First-principles data

## Ta3W4 [R3m]
LDA results
calculated band gap: 0.00 eV

## PdNi3GeSi3 [R3, rhombohedral], +1% axial strain in the [11-20] direction
SevenNet-0 (machine-learned potential) results
energy relative to the unstrained structure: 0.228 meV per atom
uniaxial stress (tension positive): 0.576 GPa